compound & symmetry & functional & result \\
\hline
monoclinic RhTe$_{2}$S$_{6}$ & C2/m & r²SCAN+rVV10 & imaginary part of the dielectric constant due to interband transitions at 0.5 eV 9.4; imaginary part of the dielectric constant due to interband transitions at 0.75 eV 8.4; imaginary part of the dielectric constant due to interband transitions at 1 eV 6.0; imaginary part of the dielectric constant due to interband transitions at 1.25 eV 4.6; imaginary part of the dielectric constant due to interband transitions at 1.5 eV 3.2; imaginary part of the dielectric constant due to interband transitions at 2 eV 5.6 \\
rhombohedral Ba$_{3}$MgRhO$_{6}$ & R-3c & r2SCAN & C$_{11}$ 186 GPa; C$_{12}$ 86.1 GPa; C$_{13}$ 52.9 GPa; C$_{33}$ 215 GPa; C$_{44}$ 38.1 GPa; C$_{14}$ 1.8 GPa \\
orthorhombic Ca$_{2}$Pd$_{4}$Bi$_{3}$ & Cmce & r2SCAN & 3d-projected local density of states at the Fermi level per eV per calcium atom 0.17; 4d-projected local density of states at the Fermi level per eV per palladium atom 0.21; 6s-projected local density of states at the Fermi level per eV per bismuth atom 0.048; 6p-projected local density of states at the Fermi level per eV per bismuth atom 0.41 \\
ScZrRh2 & P4/mmm & r2SCAN & C$_{11}$ 228 GPa; C$_{12}$ 121 GPa; C$_{13}$ 137 GPa; C$_{33}$ 210 GPa; C$_{44}$ 51.0 GPa; C$_{66}$ 1.9 GPa \\
tetragonal MgTiO$_{3}$ & I4/mcm & r2SCAN & in-plane (ab) electron effective mass 1.6 m_e; electron mass parallel to the c-axis 0.46 m_e \\
hexagonal La$_{5}$Sn$_{3}$O & P6$_{3}$/mcm & r2SCAN & 5d-projected local density of states at the Fermi level per eV per lanthanum atom 0.69; 4f-projected local density of states at the Fermi level per eV per lanthanum atom 0.051; 5s-projected local density of states at the Fermi level per eV per tin atom 0.005; 5p-projected local density of states at the Fermi level per eV per tin atom 0.095; 2p-projected local density of states at the Fermi level per eV per oxygen atom 0.029 \\
monoclinic Mn$_{2}$PaSe$_{6}$ & C2/m & r²SCAN+rVV10 & spontaneous magnetization 0.37 T; P(E$_{F}$) 100 % \\
triclinic Ni$_{6}$Pt$_{2}$Sb & P-1 & r2SCAN & 3d-projected local density of states at the Fermi level per eV per nickel atom 1.12; 5d-projected local density of states at the Fermi level per eV per platinum atom 0.67; 5s-projected local density of states at the Fermi level per eV per antimony atom 0.060; 5p-projected local density of states at the Fermi level per eV per antimony atom 0.25 \\